Calculated properties

compound  space group  functional  result
Ti4Mo3Zn  Im-3m  DFT-PBEsol  ω_ln 16.4 meV; London penetration depth λ_L in the clean limit 50 nm; clean-limit coherence length 21 nm; superconducting gap anisotropy on the Fermi surface 43 %; product λ⟨ω²⟩ of EPC constant and mean square phonon frequency 379 meV²
tetragonal CsRb(N3)Br  P4/nmm  DFT-r2SCAN  net spin moment 0.00 μB per atom
triclinic SiBr2Cl4  P1  r2SCAN+rVV10 with independent particles and HSE06's gap  independent-particle electronic dielectric constant 3.66; maximum theoretical power conversion efficiency (PCE) of a solar absorber layer 500 nm thick 16.6 %; α(589 nm) 0.00 per μm
cubic intermetallic LiMg  Fd-3m  DFT-r2SCAN  mass per unit volume 1.23 g/cm3; cohesive energy (E_coh) 1.67 eV atom⁻¹; density of states at the Fermi level 0.336 per eV per atom
NO2Cl  P21  optB86b-vdW  formation enthalpy -0.28 eV atom⁻¹
rhombohedral gallium aluminum oxide GaAlO3  R-3c  a calculation of effective masses (r2SCAN on HSE06's structure, without spin-orbit coupling)  average hole effective mass 1.31 mₑ; conduction-band density of states effective mass 0.30 mₑ; smallest principal value of the conduction-band effective mass tensor 0.29 mₑ; largest principal value of the conduction-band effective mass tensor 0.32 mₑ; CB to CB+1 separation ΔE at the CBM k-point 4.52 eV; m*_DOS,h 3.54 mₑ
brannerite-type ZnV2O6  C2/m  r2SCAN+rVV10  lowest optical phonon frequency 78 cm⁻¹; highest Γ-point phonon frequency including LO–TO splitting 976 cm⁻¹
Na2PtI6  P-31m  r2SCAN+rVV10  formation enthalpy -0.71 eV atom⁻¹
monoclinic PtPS  P21/c  r2SCAN, of the electrons alone  n 3.529; Δn 0.490
NiAs-type PtSb  P63/mmc  DFT-r2SCAN  solar absorptance α_s (flat surface) 29 %; plasmonic figure of merit −ε′/ε″ at 633 nm 0.79; reflectance R at λ = 633 nm 70 %; visible light transmission (VLT) at 10 nm film thickness 25 %; reflectance contrast between polarisations at 633 nm 10 points; median-to-maximum ratio of the plasma frequencies along the three principal axes 1
orthorhombic lithium sodium sulfate  Cmcm  a learned potential, harmonic, on a structure that the potential relaxed and DFT didn't  MLIP-predicted lowest ω_opt(Γ) (< 0 if imaginary) -100 cm⁻¹; highest Γ-point phonon frequency without LO-TO splitting (machine-learning potential) 1227 cm⁻¹; MLIP-predicted frequency of the softest cell-doubling mode (negative for an unstable mode) -101 cm⁻¹; largest imaginary phonon frequency from a machine-learning potential (given as negative, 0 if none) -101 cm⁻¹; maximum phonon frequency (machine-learning potential) 1264 cm⁻¹
La2CF  I41/amd  DFT-r2SCAN  theoretical electronic band gap 0.00 eV